Computed values

Within PBEsol+DMFT, orthorhombic Co4FeRu in Pmmm is found to have a highest long-lived on-site d-electron moment in the paramagnetic (PM) phase of 1.394 μ_B, a maximum instantaneous local moment of a d shell of 2.234 μ_B and a quasiparticle mass renormalisation of 2.087. Within PBEsol+DMFT, orthorhombic Co5Ge6NiZr in Cmm2 (ε_biax = -2% in the (010) plane) is found to have a highest long-lived on-site d-electron moment in the paramagnetic (PM) phase of 0.209 μ_B, a maximum instantaneous local moment of a d shell of 1.402 μ_B and a quasiparticle mass renormalisation of 1.338. γ-MnS in P6_3mc (pressurized to 3 GPa) was studied in PBEsol+DMFT (remark: not the ground state), where its highest long-lived on-site d-electron moment in the paramagnetic (PM) phase equals 4.357 μ_B and its maximum instantaneous local moment of a d shell equals 4.416 μ_B. Within PBEsol+DMFT, tetragonal GePPd5 in P4/mmm is found to have a highest long-lived on-site d-electron moment in the paramagnetic (PM) phase of 0.022 μ_B, a maximum instantaneous local moment of a d shell of 0.755 μ_B and a quasiparticle mass renormalisation of 1.033. ScRu2BP in Cmcm was studied in PBEsol+DMFT, where its highest long-lived on-site d-electron moment in the paramagnetic (PM) phase equals 0.088 μ_B, its maximum instantaneous local moment of a d shell equals 1.470 μ_B and its quasiparticle mass renormalisation equals 1.089. Within PBEsol+DMFT, rhombohedral BiCrTe2 in R-3m is found to have a highest long-lived on-site d-electron moment in the paramagnetic (PM) phase of 3.296 μ_B and a maximum instantaneous local moment of a d shell of 3.518 μ_B. orthorhombic HfPd4Sb4Ti2 in Ama2 was studied in PBEsol+DMFT, where its highest long-lived on-site d-electron moment in the paramagnetic (PM) phase equals 0.039 μ_B and its maximum instantaneous local moment of a d shell equals 1.621 μ_B. tetragonal Co2Fe5Ni in P4/mmm was studied in PBEsol+DMFT, where its highest long-lived on-site d-electron moment in the paramagnetic (PM) phase equals 2.194 μ_B and its maximum instantaneous local moment of a d shell equals 2.550 μ_B. Within PBEsol+DMFT, HfFeBC in P4/nmm (remark: not the ground state) is found to have a highest long-lived on-site d-electron moment in the paramagnetic (PM) phase of 0.784 μ_B, a maximum instantaneous local moment of a d shell of 1.869 μ_B and a quasiparticle mass renormalisation of 2.025. Within PBEsol+DMFT, tetragonal Nb7Ti in I4/mmm is found to have a highest long-lived on-site d-electron moment in the paramagnetic (PM) phase of 0.261 μ_B, a maximum instantaneous local moment of a d shell of 1.750 μ_B and a quasiparticle mass renormalisation of 1.139. Within PBEsol+DMFT, cubic AgCs2F6Rh in Fm-3m is found to have a highest long-lived on-site d-electron moment in the paramagnetic (PM) phase of 0.037 μ_B and a maximum instantaneous local moment of a d shell of 0.807 μ_B. RuRhNi3Al5 in P4mm was studied in PBEsol+DMFT, where its highest long-lived on-site d-electron moment in the paramagnetic (PM) phase equals 0.080 μ_B, its maximum instantaneous local moment of a d shell equals 1.354 μ_B and its quasiparticle mass renormalisation equals 1.172. Within PBEsol+DMFT, CsCl-type FeSi (-1.5% uniaxial strain parallel to [001]) is found to have a highest long-lived on-site d-electron moment in the paramagnetic (PM) phase of 0.103 μ_B, a maximum instantaneous local moment of a d shell of 1.547 μ_B and a quasiparticle mass renormalisation of 1.291. Within PBEsol+DMFT, MnB4 in Immm is found to have a highest long-lived on-site d-electron moment in the paramagnetic (PM) phase of 0.462 μ_B, a maximum instantaneous local moment of a d shell of 1.798 μ_B and a quasiparticle mass renormalisation of 2.006. rhombohedral Co2In3MnS8 in R-3m was studied in PBEsol+DMFT, where its highest long-lived on-site d-electron moment in the paramagnetic (PM) phase equals 3.928 μ_B and its maximum instantaneous local moment of a d shell equals 4.058 μ_B. trigonal NbPt3S8 in P-3m1 (ε_biax = +2.4% in the (0001) plane) was studied in PBEsol+DMFT, where its highest long-lived on-site d-electron moment in the paramagnetic (PM) phase equals 0.278 μ_B, its maximum instantaneous local moment of a d shell equals 1.698 μ_B and its quasiparticle mass renormalisation equals 1.196. AgNi3Cu2 in P-3m1 was studied in PBEsol+DMFT, where its highest long-lived on-site d-electron moment in the paramagnetic (PM) phase equals 0.317 μ_B, its maximum instantaneous local moment of a d shell equals 1.005 μ_B and its quasiparticle mass renormalisation equals 2.357. cubic perovskite BaNbO3 in Pm-3m was studied in PBEsol+DMFT, where its highest long-lived on-site d-electron moment in the paramagnetic (PM) phase equals 0.209 μ_B, its maximum instantaneous local moment of a d shell equals 1.488 μ_B and its quasiparticle mass renormalisation equals 1.252. Ta4Pt5Pd in P4/mmm (+1.5% uniaxial strain along [100]) was studied in PBEsol+DMFT, where its highest long-lived on-site d-electron moment in the paramagnetic (PM) phase equals 0.026 μ_B, its maximum instantaneous local moment of a d shell equals 0.683 μ_B and its quasiparticle mass renormalisation equals 1.007. Within PBEsol+DMFT, 1T-PdTe2 (+2.25% [0001]/[1-100] shear strain) is found to have a highest long-lived on-site d-electron moment in the paramagnetic (PM) phase of 0.034 μ_B, a maximum instantaneous local moment of a d shell of 0.816 μ_B and a quasiparticle mass renormalisation of 1.018. Within PBEsol+DMFT, tetragonal MoNi2Ti4W in P4/mmm is found to have a highest long-lived on-site d-electron moment in the paramagnetic (PM) phase of 0.104 μ_B, a maximum instantaneous local moment of a d shell of 1.740 μ_B and a quasiparticle mass renormalisation of 1.163. rhombohedral BiFeNbO6Sr in R3 was studied in PBEsol+DMFT, where its highest long-lived on-site d-electron moment in the paramagnetic (PM) phase equals 3.828 μ_B and its maximum instantaneous local moment of a d shell equals 3.854 μ_B. Within PBEsol+DMFT, cubic RuTi3 in Fm-3m is found to have a highest long-lived on-site d-electron moment in the paramagnetic (PM) phase of 0.716 μ_B, a maximum instantaneous local moment of a d shell of 1.782 μ_B and a quasiparticle mass renormalisation of 1.412. Within PBEsol+DMFT, tetragonal Al4CoNiRu2 in P4mm is found to have a highest long-lived on-site d-electron moment in the paramagnetic (PM) phase of 0.175 μ_B, a maximum instantaneous local moment of a d shell of 1.369 μ_B and a quasiparticle mass renormalisation of 1.222.